Calculated properties

Crystal, Space group, Case, Functional, Result
tetragonal FeSc2Mg, No. 123, -2% biaxial strain in the (001) plane, SevenNet-0 (machine-learned potential), volume per atom 19.5 Å3/atom
monoclinic TiSeS4, No. 10, "-3.6% biaxial strain in the (100) plane, other dimensions held", r²SCAN, median optical excitation energy 2.536 eV